Computed values

Q: What does r2SCAN + spin-orbit coupling give for electrons in K4Ru(NO2)6 (R-3) (remark: The electrons are so heavy that they may hop rather than move in bands, which the calculation assumes)?
A: The thermopower S with 1e+18 carriers/cm³ at 600 K is -817 uV/K, the thermopower S with 1e+19 carriers/cm³ at 600 K is -618 uV/K, the thermopower S with 1e+20 carriers/cm³ at 600 K is -420 uV/K and the thermopower S with 1e+21 carriers/cm³ at 600 K is -220 uV/K.

Q: What does HSE06 + spin-orbit coupling give for hole transport in NaSbF6 (sodium hexafluoroantimonate(V)) (Fm-3m, No. 225) (remark: The holes are so heavy that they may hop rather than move in bands, which the calculation assumes)?
A: The thermopower S with 1e+18 carriers/cm³ at 600 K is 884 uV/K, the thermopower S with 1e+19 carriers/cm³ at 600 K is 685 uV/K, the thermopower S with 1e+20 carriers/cm³ at 600 K is 487 uV/K and the thermopower S with 1e+21 carriers/cm³ at 600 K is 288 uV/K.

Task: estimate the HSE06 + spin-orbit coupling result for holes in Ca2Zn2P3 (C2/m).
Answer: thermopower S with 1e+18 carriers/cm³ at 600 K 561 uV/K, thermopower S with 1e+19 carriers/cm³ at 600 K 364 uV/K, thermopower S with 1e+20 carriers/cm³ at 600 K 170 uV/K and thermopower S with 1e+21 carriers/cm³ at 600 K 24 uV/K

Q: What does HSE06 + spin-orbit coupling give for hole transport in Li3As (trilithium arsenide) (P6_3/mmc, No. 194)?
A: The thermopower S with 1e+18 carriers/cm³ at 600 K is 572 uV/K, the thermopower S with 1e+19 carriers/cm³ at 600 K is 376 uV/K, the thermopower S with 1e+20 carriers/cm³ at 600 K is 204 uV/K and the thermopower S with 1e+21 carriers/cm³ at 600 K is 84 uV/K.

Q: What does HSE06 + spin-orbit coupling give for n-type conduction in Zn2SeS (R3m, No. 160)?
A: The thermopower S with 1e+18 carriers/cm³ at 600 K is -360 uV/K, the thermopower S with 1e+19 carriers/cm³ at 600 K is -175 uV/K and the thermopower S with 1e+20 carriers/cm³ at 600 K is -54 uV/K.

Q: What does HSE06 + spin-orbit coupling give for n-type conduction in CaZrV2O8 (I-4m2, No. 119)?
A: The thermopower S with 1e+18 carriers/cm³ at 600 K is -576 uV/K, the thermopower S with 1e+19 carriers/cm³ at 600 K is -379 uV/K, the thermopower S with 1e+20 carriers/cm³ at 600 K is -191 uV/K and the thermopower S with 1e+21 carriers/cm³ at 600 K is -59 uV/K.

Task: estimate the r2SCAN + spin-orbit coupling result for n-type conduction in Mg3V2O8 (magnesium orthovanadate) (Cmce, No. 64) (remark: The electrons are so heavy that they may hop rather than move in bands, which the calculation assumes).
Answer: thermopower S with 1e+18 carriers/cm³ at 600 K -828 uV/K, thermopower S with 1e+19 carriers/cm³ at 600 K -630 uV/K, thermopower S with 1e+20 carriers/cm³ at 600 K -432 uV/K and thermopower S with 1e+21 carriers/cm³ at 600 K -236 uV/K

Q: What does HSE06 + spin-orbit coupling give for hole transport in Ag3SbS3 (silver orthothioantimonite) (P2_1/c, No. 14)?
A: The thermopower S with 1e+18 carriers/cm³ at 600 K is 697 uV/K, the thermopower S with 1e+19 carriers/cm³ at 600 K is 498 uV/K, the thermopower S with 1e+20 carriers/cm³ at 600 K is 303 uV/K and the thermopower S with 1e+21 carriers/cm³ at 600 K is 122 uV/K.

Q: What does r2SCAN + spin-orbit coupling give for electrons in luzonite-type In3GaAs4 (P-43m) (remark: The undoped crystal's own electrons and holes change the coefficient by 10 μV/K or more up to 10¹⁸ per cm³ at 600 K and up to 10¹⁸ at 900 K, and the second set's often at heavier doping and lower temperature too. Those values hang on the gap, and on giving electrons and holes the same relaxation time. r2SCAN usually makes a gap too narrow. HSE06 gives these bands a gap of 0.48 eV)?
A: The thermopower S with 1e+18 carriers/cm³ at 600 K is -132 uV/K and the thermopower S with 1e+19 carriers/cm³ at 600 K is -66 uV/K.

Task: estimate the r2SCAN + spin-orbit coupling result for hole transport in Sr4BiNTe (I4mm, No. 107) (remark: The undoped crystal's own electrons and holes change the coefficient by 10 μV/K or more up to 10¹⁸ per cm³ at 900 K, and the second set's often at heavier doping and lower temperature too. Those values hang on the gap, and on giving electrons and holes the same relaxation time. r2SCAN usually makes a gap too narrow. HSE06 gives these bands a gap of 0.94 eV).
Answer: thermopower S with 1e+18 carriers/cm³ at 600 K 526 uV/K, thermopower S with 1e+19 carriers/cm³ at 600 K 334 uV/K, thermopower S with 1e+20 carriers/cm³ at 600 K 166 uV/K and thermopower S with 1e+21 carriers/cm³ at 600 K 73 uV/K

Task: estimate the HSE06 + spin-orbit coupling result for n-type conduction in lithiotantite (LiTa3O8).
Answer: thermopower S with 1e+18 carriers/cm³ at 600 K -742 uV/K, thermopower S with 1e+19 carriers/cm³ at 600 K -544 uV/K, thermopower S with 1e+20 carriers/cm³ at 600 K -347 uV/K and thermopower S with 1e+21 carriers/cm³ at 600 K -159 uV/K

Task: estimate the r2SCAN + spin-orbit coupling result for n-type conduction in MgHg2Te3 (Cmc2_1, No. 36) (remark: The undoped crystal's own electrons and holes change the coefficient by 10 μV/K or more up to 10¹⁸ per cm³ at 900 K, and the second set's often at heavier doping and lower temperature too. Those values hang on the gap, and on giving electrons and holes the same relaxation time. r2SCAN usually makes a gap too narrow. HSE06 gives these bands a gap of 0.83 eV).
Answer: thermopower S with 1e+18 carriers/cm³ at 600 K -262 uV/K and thermopower S with 1e+19 carriers/cm³ at 600 K -108 uV/K